Relaxed structures from a DFT study of interstitial O near the interface of amorphous HfO2 on amorphous In2O3

They can include metastable forms and reference structures, such as a clean host or a free molecule. Learned potentials proposed many of the starting structures, and made any amorphous part.

A periodic cell (Hf40In52O159, charge -2), relaxed in r2SCAN:
251
Lattice="11 0 0 0 11 0 0 0 26.2338" pbc="T T T"
O 10.9 9.406 0.068
Hf 5.431 5.486 0.202
Hf 7.699 8.187 0.219
O 10.841 4.623 0.3
O 9.49 7.123 0.294
O 5.881 9.482 0.262
In 0.583 2.689 0.429
O 1.09 0.61 0.571
O 3.785 6.456 0.646
In 9.771 0.106 0.67
O 7.716 0.821 0.798
In 1.685 5.652 0.808
O 2.535 3.583 0.915
O 2.955 9.684 1.268
In 5.678 0.347 1.389
In 4.419 8.257 1.516
O 3.763 1.303 1.554
O 9.997 1.981 1.739
O 8.689 9.347 1.703
O 6.507 7.383 1.792
In 7.973 2.828 1.99
O 5.513 4.667 2.026
In 10.688 8.348 1.981
O 1.514 7.418 2.169
In 2.146 0.216 2.487
O 6.093 2.056 2.61
In 4.134 3.095 2.624
O 1.056 4.965 2.903
O 8.187 4.662 3.109
O 0.198 10.23 3.113
O 5.599 10.15 3.214
In 7.423 9.078 3.322
O 1.452 1.928 3.412
In 6.396 5.936 3.445
In 10.118 5.332 3.547
O 4.28 7.445 3.505
O 9.912 7.434 3.727
In 10.402 1.462 3.789
In 2.334 6.514 3.849
O 8.328 1.916 3.987
O 3.513 4.514 4.146
In 6.369 0.933 4.495
O 2.717 10.545 4.506
O 4.37 1.99 4.606
In 1.575 3.64 4.589
O 7.103 7.524 4.577
O 10.433 3.462 4.672
In 4.244 9.049 4.892
O 7.853 10.36 4.926
In 0.821 9.665 5.09
In 8.306 3.584 5.36
O 6.4 4.986 5.403
O 2.227 8.083 5.36
O 1.311 5.586 5.61
O 10.698 0.526 5.667
O 9.238 5.485 5.681
In 8.941 7.514 5.655
In 4.783 3.708 5.768
In 3.205 0.912 6.074
O 6.754 2.356 6.13
O 5.123 10.696 6.156
O 1.848 2.618 6.443
O 10.356 8.905 6.46
In 9.002 10.593 6.607
O 4.63 7.902 6.664
In 10.773 4.938 7.009
In 2.635 6.721 7.03
In 6.039 6.316 7.115
O 4.189 5.18 7.235
O 7.594 7.874 7.216
O 4.249 2.334 7.425
O 9.677 3.094 7.408
In 0.34 1.593 7.504
O 1.892 10.893 7.527
In 6.033 1.331 7.771
In 5.779 9.308 7.858
O 7.441 10.755 8.054
O 1.574 5.016 8.17
O 10.095 6.45 8.326
O 10.145 0.086 8.38
In 2.967 3.581 8.498
O 7.295 5.132 8.585
O 1.692 7.685 8.601
In 0.348 9.239 8.561
O 4.728 10.923 8.941
In 8.278 7.14 9.101
O 5.941 7.611 9.099
In 8.712 3.461 9.309
O 1.527 2.127 9.354
In 2.68 0.295 9.523
O 6.646 2.365 9.512
In 0.702 6.037 9.746
O 9.572 8.842 9.723
O 10.454 4.321 9.993
In 8.668 10.787 9.999
In 6.023 4.447 10.134
O 4.034 4.107 10.184
O 1.367 9.958 10.388
O 9.328 1.783 10.624
In 5.633 0.801 10.748
O 6.706 9.992 10.786
In 0.384 2.852 11.104
In 5.655 7.972 11.12
O 7.918 7.286 11.189
O 3.542 7.413 11.241
O 3.657 1.01 11.266
O 7.809 4.225 11.284
O 1.658 4.745 11.539
O 0.445 7.143 11.47
O 5.716 5.868 11.684
In 9.68 8.26 11.849
In 1.974 8.606 11.847
In 3.644 5.396 11.948
O 8.996 10.271 12.112
In 8.298 2.567 12.426
O 6.688 1.223 12.45
In 7.655 5.829 12.719
O 1.091 1.693 12.784
In 3.157 2.127 12.931
O 10.221 3.669 12.867
In 0.23 5.51 12.994
O 4.442 3.684 13.112
O 5.79 8.681 13.096
In 7.099 10.284 13.167
O 0.23 9.021 13.32
O 9.483 6.761 13.421
O 3.114 9.058 13.545
In 10.234 10.79 13.703
O 9.277 1.581 14.037
O 3.955 6.095 14.135
O 7.216 3.443 14.19
O 1.51 4.085 14.291
O 3.733 0.956 14.543
O 6.651 5.993 14.529
Hf 0.168 2.665 14.569
Hf 4.535 8.081 14.667
O 8.859 9.354 14.706
Hf 5.403 4.283 14.801
O 0.799 6.5 14.797
In 2.248 10.443 14.78
O 6.933 0.314 15.118
O 0.539 0.579 15.18
Hf 10.458 7.982 15.23
Hf 2.449 5.532 15.543
Hf 7.96 2.174 15.643
O 6.259 8.458 15.639
O 9.684 3.591 15.664
O 1.17 8.932 15.797
O 3.596 3.859 15.91
O 3.862 9.762 16.097
Hf 4.949 0.631 16.195
O 5.903 2.583 16.242
O 9.173 6.483 16.206
O 3.396 7.219 16.326
Hf 7.134 6.833 16.42
O 9.178 0.736 16.613
O 0.916 2.511 16.605
Hf 8.063 9.984 16.552
O 5.708 5.356 16.697
O 9.904 9.033 17.033
Hf 9.394 4.734 17.284
O 1.831 5.116 17.413
Hf 2.385 8.597 17.38
Hf 0.111 0.876 17.463
O 3.581 1.178 17.53
O 8.042 3.215 17.488
O 6.316 10.801 17.485
Hf 2.596 3.159 17.656
O 7.435 8.352 17.777
Hf 6.26 4.011 18.023
O 1.363 10.371 18.051
O 7.699 5.636 18.216
O 0.842 7.501 18.181
O 4.42 3.428 18.555
O 10.643 4.529 18.767
O 8.557 10.267 18.905
O 10.058 1.635 19.046
O 1.492 1.718 18.966
Hf 10.262 8.694 19.06
O 3.269 9.008 19.205
Hf 6.584 9.735 19.178
Hf 2.914 0.19 19.368
Hf 1.253 5.876 19.43
O 2.11 3.935 19.623
O 5.819 7.979 19.698
O 4.955 10.917 19.736
O 3.26 6.147 19.774
O 9.149 7.281 19.857
O 6.095 4.682 19.961
Hf 0.233 3.008 20.159
Hf 7.197 6.497 20.186
Hf 8.932 0.63 20.491
O 7.225 1.922 20.511
Hf 4.05 3.976 20.493
O 10.582 10.117 20.455
O 3.632 1.847 20.747
O 0.533 7.633 20.691
Hf 4.026 7.664 20.693
O 7.1 10.397 21.109
O 0.3 5.028 21.159
O 2.24 10.679 21.202
Hf 5.495 1.026 21.305
O 8.431 5.224 21.28
O 9.604 2.511 21.358
O 5.462 6.52 21.656
O 5.425 3.1 21.919
Hf 7.548 3.523 21.863
Hf 9.938 6.594 21.889
O 7.793 7.67 21.917
O 1.14 2.579 21.979
Hf 0.885 9.347 21.993
O 3.097 4.719 22.098
O 2.822 8.042 22.237
O 9.168 0.214 22.444
O 4.483 0.097 22.733
O 10.029 8.59 22.736
Hf 2.476 1.113 22.797
Hf 8.038 9.597 22.947
O 0.661 0.243 23.1
Hf 1.173 4.361 23.229
O 6.615 4.713 23.348
Hf 10.273 1.835 23.357
O 8.04 2.48 23.434
O 0.529 6.427 23.367
Hf 6.641 6.749 23.413
O 10.176 3.986 23.594
Hf 4.521 4.359 23.561
O 3.504 2.614 23.704
O 6.147 8.726 23.659
O 8.968 6.467 23.866
O 6.965 0.05 23.976
O 1.212 8.933 24.008
O 4.689 6.33 24.226
Hf 2.672 7.189 24.167
O 1.017 2.556 24.532
Hf 5.056 10.254 24.528
O 2.503 5.116 24.551
O 2.973 0.279 24.774
Hf 10.479 7.863 24.759
O 8.632 9.06 24.88
O 3.619 8.793 25.048
O 9.487 1.24 25.144
Hf 7.421 1.679 25.155
In 9.18 4.895 25.286
O 4.95 3.841 25.516
O 6.934 6.531 25.542
O 5.405 1.106 25.595
O 1.313 7.292 25.734
In 3.496 2.193 25.781
Hf 1.896 9.876 25.766
O 7.803 3.571 26.181

A periodic cell (Hf40In52O159), relaxed in r2SCAN:
251
Lattice="11 0 0 0 11 0 0 0 26.2338" pbc="T T T"
O 10.921 9.479 0.009
Hf 7.721 8.143 0.223
O 5.832 9.488 0.234
Hf 5.497 5.534 0.269
O 9.536 7.242 0.296
O 10.641 4.482 0.412
O 1.093 0.826 0.53
O 3.818 6.52 0.519
In 9.8 0.172 0.601
O 7.717 0.763 0.646
O 2.548 3.7 0.843
In 1.782 5.729 0.775
O 2.843 9.736 1.099
In 5.726 0.381 1.362
In 0.721 2.823 1.377
In 4.337 8.329 1.445
O 9.589 4.688 1.454
O 3.772 1.357 1.578
O 6.43 7.24 1.627
O 8.664 9.368 1.675
O 9.883 1.889 1.853
In 10.706 8.367 1.925
In 7.994 2.998 2.005
O 5.469 4.692 2.057
O 1.547 7.391 2.145
In 2.135 0.163 2.451
O 6.152 2.071 2.562
In 4.235 3.09 2.703
O 1.053 4.853 2.785
O 0.209 10.211 3.084
O 5.607 10.201 3.197
O 1.358 1.972 3.26
O 7.98 4.692 3.345
In 7.482 9.229 3.335
O 4.284 7.483 3.441
In 10.055 5.346 3.471
In 6.273 6.043 3.492
O 9.975 7.448 3.71
In 2.335 6.493 3.84
In 10.267 1.429 3.907
O 8.254 1.995 4.053
O 3.486 4.524 4.157
In 6.361 1.001 4.537
O 7.114 7.64 4.502
O 2.701 10.582 4.487
O 4.381 2.026 4.626
O 10.41 3.486 4.625
In 1.54 3.647 4.601
In 4.256 9.075 4.88
O 7.891 10.469 4.941
In 0.807 9.634 5.062
In 8.193 3.703 5.348
O 2.248 8.089 5.317
O 6.284 5.127 5.469
O 1.295 5.604 5.559
In 8.923 7.531 5.627
O 10.717 0.493 5.69
O 9.223 5.516 5.68
In 4.747 3.753 5.835
In 3.21 0.902 6.117
O 6.68 2.463 6.186
O 5.111 10.724 6.157
O 1.827 2.566 6.368
O 10.357 8.899 6.45
O 4.607 7.951 6.672
In 8.999 10.563 6.662
In 10.745 4.954 6.981
In 2.612 6.751 7.018
In 5.988 6.367 7.211
O 7.582 7.925 7.197
O 4.134 5.218 7.294
O 9.701 3.111 7.435
In 0.34 1.615 7.523
O 4.2 2.36 7.463
O 1.894 10.911 7.588
In 6.018 1.405 7.845
In 5.747 9.359 7.887
O 1.538 5.018 8.132
O 7.415 10.802 8.073
O 10.079 6.459 8.303
O 10.14 0.11 8.391
In 2.97 3.643 8.564
O 7.289 5.159 8.61
O 1.686 7.709 8.593
In 0.379 9.294 8.577
O 4.722 10.98 8.996
In 8.28 7.178 9.082
O 5.941 7.654 9.115
In 8.724 3.505 9.32
O 1.519 2.174 9.356
In 2.676 0.353 9.589
O 6.647 2.384 9.591
In 0.681 6.07 9.704
O 9.576 8.866 9.693
In 8.637 10.813 9.991
O 10.436 4.388 10.051
O 4.062 4.165 10.207
In 6.053 4.469 10.188
O 1.366 9.99 10.435
O 9.346 1.808 10.624
O 6.686 10 10.834
In 5.597 0.818 10.853
In 0.367 2.875 11.091
O 7.931 7.308 11.182
O 3.583 7.421 11.246
In 5.688 7.998 11.171
O 3.616 1.115 11.339
O 7.843 4.255 11.308
O 0.477 7.151 11.448
O 1.689 4.715 11.543
O 5.745 5.893 11.735
In 9.703 8.267 11.809
In 2.014 8.601 11.85
In 3.668 5.41 11.967
O 9.05 10.286 12.056
In 8.304 2.583 12.428
O 6.748 1.192 12.494
O 0.975 1.581 12.742
In 7.684 5.861 12.735
O 10.248 3.668 12.888
In 0.236 5.501 12.935
In 3.057 2.225 13.035
O 4.472 3.688 13.12
O 5.848 8.667 13.194
In 7.208 10.254 13.208
O 0.23 9.043 13.291
In 10.506 10.985 13.33
O 9.517 6.786 13.4
O 3.137 9.058 13.55
O 9.286 1.558 14.017
O 7.225 3.483 14.176
O 1.623 3.92 14.233
O 3.992 6.079 14.16
O 3.667 1 14.601
Hf 0.145 2.65 14.606
O 6.729 6.018 14.574
O 0.797 6.425 14.737
Hf 4.543 8.086 14.716
O 8.764 9.288 14.667
Hf 5.419 4.312 14.8
In 2.262 10.415 14.825
O 6.912 0.345 15.139
O 0.523 0.537 15.143
Hf 10.462 8.021 15.12
Hf 2.448 5.5 15.519
Hf 7.957 2.199 15.611
O 9.705 3.632 15.654
O 1.222 8.816 15.728
O 6.196 8.419 15.846
O 3.614 3.852 15.934
O 3.881 9.743 16.082
Hf 4.944 0.613 16.189
O 5.919 2.595 16.257
O 9.249 6.53 16.264
O 3.366 7.173 16.336
Hf 7.168 6.826 16.44
Hf 8.098 10.059 16.472
O 9.156 0.818 16.587
O 0.91 2.439 16.611
O 5.721 5.35 16.705
O 10.064 9.358 16.894
Hf 9.415 4.736 17.285
Hf 0.109 0.748 17.391
O 1.759 5.054 17.371
Hf 2.297 8.506 17.393
O 8.061 3.224 17.471
O 6.271 10.707 17.47
O 3.676 1.157 17.621
Hf 2.592 3.114 17.64
O 7.85 8.356 17.765
O 1.54 10.397 17.879
Hf 6.262 3.975 17.995
O 0.681 7.478 18.145
O 7.666 5.607 18.245
O 4.424 3.422 18.553
O 10.629 4.436 18.783
Hf 9.933 8.605 18.803
O 8.503 10.362 18.812
O 10.1 1.536 19.036
O 1.517 1.652 18.956
Hf 6.59 9.654 19.111
O 3.199 9.018 19.214
Hf 2.943 0.129 19.365
Hf 1.231 5.81 19.366
O 5.853 7.82 19.401
O 2.151 3.873 19.629
O 3.169 6.258 19.578
O 9.098 7.15 19.888
O 4.99 10.718 19.889
Hf 0.258 2.906 20.12
O 6.165 4.439 20.086
Hf 7.165 6.379 20.209
O 10.513 9.861 20.262
Hf 8.969 0.564 20.42
Hf 4.118 3.635 20.519
Hf 4.043 7.644 20.544
O 7.237 1.768 20.588
O 0.551 7.393 20.674
O 3.676 1.674 20.798
O 7.209 10.211 21.046
O 0.305 4.883 21.175
O 1.956 10.696 21.203
O 9.602 2.459 21.348
O 8.449 5.104 21.291
Hf 5.655 0.741 21.525
O 5.502 6.607 21.537
Hf 7.481 3.454 21.819
Hf 9.925 6.509 21.822
Hf 0.873 9.057 21.764
O 1.103 2.425 21.981
O 3.227 4.7 21.953
O 7.822 7.575 21.964
O 5.412 2.82 22.14
O 2.807 8.004 22.098
O 9.347 0.093 22.374
O 10.031 8.487 22.651
O 4.288 10.87 22.704
Hf 2.522 1.028 22.783
Hf 8.076 9.518 22.869
Hf 1.345 4.417 23.002
O 6.506 4.743 23.221
O 0.613 6.397 23.229
Hf 10.294 1.729 23.269
Hf 6.551 6.768 23.388
O 6.811 0.303 23.478
O 8.292 2.833 23.551
Hf 4.461 4.382 23.598
O 6.186 8.8 23.63
O 0.856 0.508 23.778
O 3.019 2.793 23.767
O 9.142 6.241 23.868
O 1.165 8.94 23.88
O 10.831 3.593 24.054
O 4.634 6.405 24.055
Hf 2.64 7.255 24.072
O 2.549 5.194 24.434
Hf 5.035 10.258 24.535
Hf 10.472 7.796 24.722
O 3.162 0.42 24.823
O 8.586 8.994 24.792
O 3.525 8.893 24.935
O 9.411 1.097 24.996
In 9.131 4.522 25.033
Hf 7.434 1.665 25.072
O 6.944 6.52 25.44
O 5.468 1.112 25.541
O 4.909 3.896 25.516
Hf 1.797 10.111 25.538
O 1.236 7.197 25.643
In 3.521 2.246 25.84
O 7.671 3.482 26.115

A periodic cell (Hf40In52O159), relaxed in r2SCAN:
251
Lattice="11 0 0 0 11 0 0 0 26.2338" pbc="T T T"
O 10.888 9.482 0.018
O 9.53 7.132 0.247
Hf 7.712 8.171 0.214
O 5.871 9.488 0.249
O 0.028 4.556 0.337
Hf 5.525 5.491 0.289
In 9.855 0.247 0.608
O 1.079 0.81 0.575
In 1.795 5.716 0.627
O 3.861 6.482 0.556
O 7.749 0.869 0.741
O 2.746 3.686 1.041
O 2.815 9.654 1.156
In 5.752 0.345 1.396
In 0.774 2.915 1.409
In 4.379 8.304 1.46
O 3.791 1.252 1.632
O 6.474 7.265 1.683
O 8.676 9.324 1.682
O 9.914 1.996 1.879
In 10.7 8.334 1.923
In 7.936 2.873 2.028
O 5.572 4.627 2.072
O 1.473 7.255 2.123
In 2.125 0.142 2.473
O 6.106 2.033 2.633
In 4.194 3.08 2.709
O 0.995 4.749 2.88
O 8.257 4.739 2.993
O 0.196 10.19 3.085
O 5.621 10.151 3.215
O 1.368 1.95 3.291
In 7.472 9.138 3.338
In 6.496 5.929 3.442
O 4.242 7.491 3.431
In 10.145 5.335 3.629
In 2.353 6.444 3.812
O 9.997 7.455 3.757
In 10.284 1.415 3.904
O 8.247 1.992 4.081
O 3.492 4.508 4.186
O 7.139 7.551 4.532
O 2.675 10.551 4.515
In 6.341 0.937 4.563
O 4.352 1.988 4.649
In 1.563 3.6 4.659
O 10.421 3.411 4.756
In 4.225 9.036 4.878
O 7.89 10.415 4.929
In 0.786 9.588 5.058
O 2.228 8.043 5.311
O 6.414 4.98 5.403
In 8.298 3.558 5.522
O 1.254 5.581 5.561
O 10.7 0.466 5.695
O 9.219 5.475 5.681
In 8.948 7.508 5.669
In 4.794 3.699 5.821
In 3.2 0.862 6.139
O 6.692 2.358 6.225
O 5.092 10.668 6.168
O 1.829 2.547 6.438
O 10.356 8.886 6.481
O 4.611 7.895 6.659
In 8.98 10.543 6.662
In 10.75 4.931 7.027
In 2.62 6.72 7.008
In 6.022 6.319 7.138
O 4.177 5.181 7.236
O 7.575 7.878 7.201
O 9.626 3.089 7.418
In 0.322 1.575 7.53
O 4.208 2.321 7.47
O 1.875 10.88 7.603
In 5.997 1.343 7.883
In 5.721 9.306 7.896
O 1.569 5.017 8.131
O 7.397 10.743 8.08
O 10.082 6.465 8.301
O 10.114 0.094 8.397
In 2.962 3.597 8.543
O 7.28 5.127 8.584
O 1.695 7.69 8.589
In 0.365 9.261 8.583
O 4.698 10.929 9.015
In 8.265 7.15 9.095
O 5.94 7.614 9.123
In 8.688 3.469 9.332
O 1.502 2.15 9.358
In 2.654 0.327 9.601
O 6.62 2.361 9.608
In 0.702 6.058 9.716
O 9.558 8.847 9.697
O 10.45 4.343 9.946
In 8.618 10.79 9.997
O 4.038 4.176 10.182
In 6.03 4.471 10.171
O 1.338 9.972 10.445
O 9.326 1.791 10.628
O 6.678 9.986 10.841
In 5.576 0.792 10.873
In 0.349 2.878 11.081
O 7.921 7.288 11.19
In 5.68 7.984 11.175
O 3.597 1.111 11.336
O 7.834 4.25 11.283
O 3.568 7.421 11.257
O 1.661 4.73 11.518
O 0.459 7.148 11.45
O 5.734 5.876 11.736
In 9.687 8.262 11.817
In 1.995 8.596 11.868
In 3.65 5.408 11.959
O 9.037 10.281 12.063
In 8.278 2.578 12.421
O 6.728 1.182 12.507
O 0.963 1.598 12.736
In 7.678 5.838 12.742
O 10.227 3.681 12.857
In 3.044 2.226 13.03
In 0.229 5.507 12.951
O 4.445 3.699 13.115
O 5.831 8.672 13.191
In 7.2 10.248 13.226
In 10.498 -0.001 13.321
O 0.212 9.051 13.294
O 9.503 6.786 13.407
O 3.121 9.077 13.555
O 9.275 1.575 14.01
O 7.21 3.512 14.152
O 1.59 3.958 14.222
O 3.982 6.093 14.161
O 3.655 1.014 14.595
Hf 0.126 2.669 14.6
O 6.719 6.039 14.572
O 0.789 6.457 14.737
Hf 4.528 8.103 14.72
O 8.745 9.3 14.678
Hf 5.397 4.339 14.796
In 2.249 10.434 14.835
O 6.903 0.37 15.141
O 0.509 0.557 15.133
Hf 10.449 8.043 15.126
Hf 2.433 5.527 15.525
Hf 7.943 2.23 15.603
O 9.688 3.663 15.637
O 1.207 8.835 15.734
O 6.178 8.443 15.844
O 3.593 3.874 15.922
O 3.871 9.768 16.084
Hf 4.935 0.639 16.183
O 5.905 2.626 16.239
O 9.248 6.56 16.263
O 3.353 7.198 16.337
Hf 7.161 6.854 16.433
Hf 8.086 10.093 16.48
O 9.142 0.855 16.583
O 0.893 2.467 16.598
O 5.704 5.382 16.697
O 10.059 9.406 16.9
Hf 9.406 4.763 17.281
Hf 0.098 0.774 17.389
O 1.749 5.088 17.376
Hf 2.289 8.533 17.4
O 8.045 3.256 17.459
O 6.256 10.736 17.47
O 3.67 1.194 17.61
Hf 2.573 3.146 17.64
O 7.84 8.386 17.759
O 1.542 10.429 17.866
Hf 6.245 4.01 17.991
O 7.661 5.639 18.228
O 0.674 7.516 18.168
O 4.401 3.471 18.545
O 10.616 4.474 18.783
Hf 9.921 8.646 18.806
O 8.482 10.393 18.81
O 1.506 1.684 18.943
O 10.093 1.567 19.027
Hf 6.57 9.687 19.117
O 3.193 9.036 19.215
Hf 2.943 0.163 19.348
Hf 1.214 5.848 19.391
O 5.843 7.848 19.396
O 2.126 3.905 19.63
O 3.165 6.261 19.616
O 9.1 7.181 19.877
O 4.97 10.747 19.879
Hf 0.248 2.942 20.119
O 6.151 4.495 20.058
Hf 7.162 6.413 20.197
O 10.501 9.903 20.26
Hf 8.93 0.617 20.402
O 7.201 1.797 20.542
Hf 4.087 3.68 20.517
Hf 4.051 7.663 20.548
O 0.546 7.43 20.711
O 3.678 1.707 20.759
O 7.164 10.251 21.052
O 0.291 4.937 21.179
O 1.959 10.731 21.186
O 9.568 2.518 21.311
O 8.438 5.161 21.289
Hf 5.603 0.794 21.514
O 5.519 6.633 21.554
Hf 7.486 3.48 21.783
Hf 9.893 6.562 21.837
Hf 0.855 9.115 21.762
O 7.832 7.646 21.942
O 1.088 2.472 21.976
O 3.184 4.695 21.997
O 5.421 2.893 22.081
O 2.817 8.037 22.089
O 9.273 0.161 22.349
O 10.029 8.565 22.667
O 4.262 10.896 22.71
Hf 2.412 1 22.793
Hf 8.046 9.59 22.88
Hf 1.259 4.485 23.049
O 6.546 4.785 23.219
Hf 10.22 1.789 23.256
O 0.544 6.44 23.295
Hf 6.646 6.801 23.407
O 6.775 0.309 23.532
O 8.163 2.7 23.46
O 3.492 2.629 23.585
Hf 4.545 4.499 23.557
O 0.715 0.451 23.668
O 6.197 8.815 23.655
O 1.214 8.983 23.849
O 10.623 3.711 23.931
O 9.069 6.339 23.868
O 4.686 6.47 24.055
Hf 2.69 7.317 24.051
O 2.165 2.755 24.271
O 2.566 5.255 24.435
Hf 5.046 10.307 24.518
Hf 10.487 7.88 24.694
O 8.593 9.035 24.81
O 3.113 0.401 24.861
O 9.38 1.147 25.017
O 3.58 8.898 24.963
Hf 7.44 1.769 25.096
In 9.373 4.817 25.339
O 4.929 3.896 25.474
O 6.929 6.541 25.482
O 5.481 1.129 25.598
O 1.314 7.371 25.633
Hf 1.825 10.03 25.609
In 3.557 2.201 25.942
O 7.841 3.593 26.162

A periodic cell (Hf40In52O159, charge +1, net moment 1 μB), relaxed in r2SCAN:
251
Lattice="11 0 0 0 11 0 0 0 26.2338" pbc="T T T"
O 10.928 9.504 0.015
O 0.224 4.414 0.117
Hf 7.764 8.149 0.204
O 5.895 9.459 0.244
Hf 5.763 5.34 0.343
O 9.599 7.241 0.279
O 9.958 4.692 0.436
In 2.079 5.741 0.533
O 4.095 6.425 0.51
In 9.869 0.24 0.619
O 1.118 0.804 0.619
O 7.741 0.88 0.749
O 2.731 3.686 1.001
O 2.888 9.605 1.146
In 5.729 0.31 1.411
In 0.864 2.832 1.549
In 4.472 8.245 1.461
O 3.772 1.265 1.61
O 6.595 7.161 1.65
O 8.695 9.377 1.653
O 9.938 2.004 1.882
In 10.764 8.291 1.903
In 7.922 2.842 2.056
O 1.55 7.134 2.08
O 5.594 4.569 2.157
In 2.173 0.071 2.492
O 6.102 1.963 2.66
In 4.213 3.031 2.734
O 0.903 4.629 2.83
O 8.2 4.659 3.129
O 0.265 10.098 3.08
O 5.638 10.074 3.197
In 7.552 9.144 3.333
O 1.397 1.858 3.382
O 4.329 7.404 3.429
In 6.444 5.95 3.501
In 10.12 5.306 3.641
O 9.998 7.421 3.714
In 2.386 6.395 3.815
In 10.275 1.39 3.934
O 8.248 1.936 4.075
O 3.455 4.472 4.167
O 7.162 7.575 4.531
O 2.729 10.501 4.524
In 6.347 0.899 4.592
O 4.351 1.975 4.664
In 1.538 3.576 4.69
O 10.405 3.372 4.784
In 4.286 8.994 4.868
O 7.917 10.399 4.942
In 0.83 9.562 5.079
O 2.27 7.997 5.28
O 6.384 4.998 5.441
In 8.272 3.564 5.475
O 1.224 5.563 5.526
O 10.725 0.423 5.697
O 9.218 5.464 5.692
In 8.959 7.493 5.675
In 4.788 3.686 5.837
In 3.215 0.837 6.149
O 6.69 2.362 6.213
O 5.129 10.663 6.157
O 1.84 2.529 6.46
O 10.382 8.852 6.476
O 4.625 7.892 6.667
In 9.001 10.509 6.677
In 10.73 4.905 7.047
In 2.614 6.704 7.006
O 4.157 5.172 7.237
In 6.012 6.309 7.183
O 7.586 7.875 7.211
O 9.623 3.06 7.424
In 0.324 1.559 7.538
O 4.218 2.308 7.478
O 1.888 10.855 7.595
In 6.014 1.342 7.881
In 5.744 9.299 7.903
O 1.562 5.006 8.115
O 7.414 10.743 8.084
O 10.087 6.462 8.307
O 10.131 0.068 8.403
In 2.954 3.582 8.543
O 7.279 5.116 8.597
O 1.706 7.675 8.591
In 0.37 9.238 8.598
O 4.71 10.919 9.003
In 8.271 7.136 9.105
O 5.94 7.599 9.129
In 8.686 3.451 9.331
O 1.507 2.131 9.363
In 2.663 0.308 9.593
O 6.628 2.351 9.613
In 0.708 6.042 9.72
O 9.559 8.836 9.706
O 10.454 4.327 9.929
In 8.625 10.779 10.002
O 4.036 4.168 10.18
In 6.03 4.455 10.185
O 1.344 9.962 10.445
O 9.33 1.777 10.634
O 6.681 9.97 10.84
In 5.584 0.773 10.865
In 0.347 2.87 11.078
O 7.918 7.277 11.198
In 5.683 7.971 11.183
O 3.605 1.086 11.33
O 7.84 4.242 11.285
O 3.57 7.416 11.268
O 1.656 4.724 11.513
O 0.457 7.142 11.452
O 5.732 5.862 11.749
In 9.683 8.256 11.821
In 1.993 8.588 11.872
In 3.644 5.403 11.952
O 9.03 10.276 12.072
In 8.273 2.569 12.418
O 6.72 1.176 12.508
O 0.969 1.6 12.742
In 7.68 5.825 12.749
O 10.224 3.677 12.852
In 3.053 2.209 13.007
In 0.228 5.505 12.955
O 4.426 3.7 13.119
O 5.824 8.671 13.198
In 7.192 10.246 13.23
In 10.493 0.005 13.319
O 0.202 9.054 13.294
O 9.501 6.784 13.417
O 3.114 9.082 13.561
O 9.265 1.577 14.014
O 7.195 3.522 14.148
O 1.569 3.983 14.233
O 3.981 6.094 14.17
O 3.65 1.025 14.601
Hf 0.12 2.676 14.598
O 6.716 6.051 14.577
O 0.789 6.479 14.735
Hf 4.52 8.107 14.719
O 8.727 9.298 14.69
Hf 5.382 4.354 14.792
In 2.238 10.451 14.821
O 6.886 0.379 15.149
O 0.497 0.57 15.138
Hf 10.441 8.048 15.12
Hf 2.422 5.536 15.524
Hf 7.93 2.24 15.597
O 9.678 3.673 15.631
O 1.189 8.863 15.728
O 3.58 3.882 15.932
O 6.162 8.455 15.86
O 3.848 9.782 16.095
Hf 4.92 0.648 16.19
O 5.893 2.637 16.249
O 9.241 6.571 16.272
O 3.339 7.208 16.339
Hf 7.152 6.866 16.429
Hf 8.074 10.106 16.482
O 9.123 0.87 16.592
O 0.876 2.476 16.607
O 5.695 5.392 16.699
O 10.053 9.442 16.908
Hf 9.403 4.769 17.273
Hf 0.073 0.786 17.393
O 1.725 5.091 17.375
Hf 2.28 8.563 17.375
O 8.038 3.268 17.454
O 6.241 10.747 17.482
O 3.657 1.212 17.627
Hf 2.56 3.152 17.64
O 7.845 8.401 17.771
O 1.521 10.451 17.88
Hf 6.233 4.011 17.979
O 0.665 7.526 18.138
O 7.648 5.643 18.227
O 4.386 3.5 18.555
O 10.598 4.485 18.798
Hf 9.921 8.658 18.791
O 8.47 10.415 18.827
O 10.07 1.589 19.047
O 1.483 1.702 18.961
Hf 6.567 9.707 19.122
O 3.168 9.055 19.209
Hf 2.909 0.186 19.356
Hf 1.205 5.857 19.359
O 5.838 7.866 19.381
O 2.109 3.917 19.641
O 3.165 6.247 19.594
O 9.106 7.178 19.87
O 4.948 10.759 19.893
Hf 0.225 2.961 20.132
O 6.17 4.469 20.076
Hf 7.168 6.425 20.165
O 10.497 9.923 20.248
Hf 8.929 0.625 20.421
Hf 4.067 3.733 20.517
Hf 4.035 7.675 20.495
O 7.184 1.824 20.573
O 0.551 7.449 20.665
O 3.675 1.753 20.777
O 7.159 10.291 21.069
O 0.282 4.948 21.194
O 1.942 10.787 21.211
O 9.536 2.533 21.349
O 8.414 5.173 21.313
Hf 5.589 0.816 21.495
O 5.498 6.601 21.484
Hf 0.862 9.135 21.725
Hf 7.436 3.509 21.771
Hf 9.915 6.58 21.792
O 7.781 7.669 21.915
O 1.064 2.495 22.006
O 3.157 4.736 22.01
O 2.811 8.095 22.034
O 5.369 2.923 22.15
O 9.316 0.159 22.374
O 10.033 8.56 22.627
O 4.282 10.966 22.741
Hf 2.464 1.08 22.83
Hf 8.07 9.57 22.871
Hf 1.28 4.471 23.043
O 0.636 6.48 23.245
Hf 10.244 1.795 23.277
O 6.542 4.79 23.298
Hf 6.493 6.838 23.324
O 6.816 0.328 23.566
O 8.167 2.837 23.555
Hf 4.444 4.415 23.614
O 6.188 8.839 23.645
O 0.8 0.617 23.801
O 2.978 2.829 23.833
O 9.146 6.379 23.794
O 1.188 9.042 23.827
O 10.631 3.725 23.93
O 4.571 6.456 23.897
Hf 2.653 7.325 23.967
O 2.507 5.248 24.532
Hf 5.037 10.296 24.536
Hf 10.511 7.862 24.686
In 8.78 4.618 24.77
O 8.621 9.033 24.789
O 3.125 0.402 24.869
O 3.572 8.891 24.9
O 9.383 1.188 25.044
Hf 7.4 1.685 25.111
O 6.988 6.511 25.396
O 4.896 3.892 25.507
O 5.459 1.099 25.616
O 1.352 7.395 25.629
Hf 1.848 10.015 25.616
In 3.529 2.215 25.882
O 7.511 3.611 26.186
